## SnSe2, nanosheet, at an in-plane biaxial strain of +1.5%
PBEsol results
unit-cell parameter a: 3.855 Å
vertical height h between the lowest and highest atoms: 3.135 Å

## TiRuO4 (Cmmm)
PBEsol results
unit-cell parameter a: 6.441 Å
lattice parameter b: 6.463 Å
c-axis length: 3.009 Å
theoretical density: 5.646 g/cc
avg. NN distance rNN: 1.954 Å
average distance between Ru and its 6 nearest neighbours: 1.958 Å

## CsCl-type KCl, S_Cl center, 1 in every 16 substituted
r2SCAN results
unit-cell parameter a: 3.776 Å
average distance from the impurity site to the 8 nearest atoms: 3.295 Å
relative change in volume per atom: 0.613 %

## Hg6Si2O7 (C2/m), Bi_Si center, 1 in every 4 substituted
PBEsol results
unit-cell parameter a: 11.93 Å
lattice parameter b: 7.792 Å
c-axis length: 6.185 Å
average distance from the impurity site to the 4 nearest atoms: 2.097 Å
relative change in volume per atom: 6.029 %

## TaNbAsP (Imm2)
PBEsol results
unit-cell parameter a: 3.358 Å
lattice parameter b: 3.388 Å
c-axis length: 11.46 Å

## TiSnS3Te (P3m1)
PBE+D3(BJ) results
unit-cell parameter a: 3.603 Å
c-axis length: 11.93 Å

## ZrTaS4, nanosheet
PBEsol results
unit-cell parameter a: 3.452 Å
lattice parameter b: 6.017 Å
vertical height h between the lowest and highest atoms: 3.031 Å

## AuCu3-type LuGa3, Ta_Lu center, 25% Ta substitution
PBEsol results
unit-cell parameter a: 4.094 Å
average distance from the impurity site to the 12 nearest atoms: 2.868 Å
relative change in volume per atom: -3.564 %

## Ga3Al2PAs4 (R3m)
r2SCAN results
unit-cell parameter a: 3.980 Å
c-axis length: 48.74 Å

## CdZnS2 (P3m1), Hg substituting for Cd (site 2 of 2), 1 in 8
PBE results
unit-cell parameter a: 4.010 Å
c-axis length: 13.27 Å
average distance from the impurity site to the 4 nearest atoms: 2.552 Å
relative change in volume per atom: 0.208 %

## K6ZnS4 (P6_3mc), As_S center (7-fold site), 12.5% As substitution
PBEsol results
unit-cell parameter a: 9.711 Å
c-axis length: 7.665 Å
average distance from the dopant site to its nearest neighbor: 2.470 Å
relative change in volume per atom: 2.263 %

## ordered Sc0.5Al0.5N (R3m)
LDA results
unit-cell parameter a: 3.222 Å
c-axis length: 16.06 Å
theoretical density: 3.448 g/cc
avg. NN distance rNN: 1.933 Å
minimum interatomic distance: 1.882 Å

## ordered Ga0.75Al0.25As (Pmm2)
PBEsol results
unit-cell parameter a: 4.025 Å
lattice parameter b: 8.055 Å
c-axis length: 5.678 Å

## CrCS (Pmn2_1)
PBEsol results
unit-cell parameter a: 2.889 Å
lattice parameter b: 5.222 Å
c-axis length: 4.273 Å

## zinc-blende InSb (F-43m), Si substituting for In, 1 in 16
r2SCAN results
unit-cell parameter a: 6.545 Å
average distance from the impurity site to the 4 nearest atoms: 2.653 Å
relative change in volume per atom: -0.601 %

## ordered Cd0.5Zn0.5S0.5Se0.5 (P3m1), P_S center, 1 in every 9 substituted
PBEsol results
unit-cell parameter a: 4.038 Å
c-axis length: 6.681 Å
average distance from the impurity site to the 4 nearest atoms: 2.423 Å
relative change in volume per atom: 0.003 %